bare AlN(10-10), surface Al atom (bonded to 3 N, and to N of the adsorbate; level with the adsorbate-free surface's top heavy atom) beside intact adsorbed pyridine, coverage 1.08 per nm²
functional: r2SCAN+rVV10
shortest bond length Al-N: 1.80 Å
longest bond length Al-N: 1.88 Å
bond length Al-N (to the adsorbate): 2.02 Å